Computed values

crystal, symmetry, case, method, result
Mn2CoPd8, C2/m, -, MACE-MPA-0 (machine-learned potential), bulk elastic modulus 147 GPa
Pt₄Cu₅Al, #2, -, DFT-HSE06, theoretical E_g 0.00 eV
Mo6Ni7, R-3m, "(10-11) surface, 4.0 Å film", DFT-HSE06, theoretical E_g 0.00 eV
ordered Si₁.₅Sn₀.₅C, #156, "B on the C site (site 2 of 4), 1 of 12 replaced", optPBE-vdW, average DOS within approximately ±0.4 eV of the Fermi level 0.060 states/eV per atom
MgLaCuZn, F-43m, "(110) surface, 4.9 Å film", r2SCAN+D4+SOC, electron work function 2.85 eV
K₂Cu₂GeS₄, #13, "Ca on the K site (site 2 of 2), 1 of 8 replaced", DFT-PBEsol, substitution energy -0.18 eV
Hf₂As(10-10) surface, #189, 18.7-Å-thick slab, DFT-PBEsol, average DOS within approximately ±0.2 eV of the Fermi level 0.636 states/eV per atom
K₂HOCl(0 1 0) surface, #11, 8.3-Å-thick slab, SevenNet-0 (machine-learned potential), surface energy 0.25 J/m^2